Calculated properties

HSE06 gives substitutional niobium on the gallium site in 3C-GaP a closest niobium–phosphorus distance, charge state +1 of 2.41 Å, a displacement of Nb from the lattice site in charge state +1 of 0.11 Å, a closest niobium–phosphorus distance, charge state 0 of 2.42 Å, a displacement of Nb from the lattice site in charge state 0 of 0.07 Å, a closest niobium–phosphorus distance, charge state -1 of 2.42 Å and a displacement of Nb from the lattice site in charge state -1 of 0.11 Å.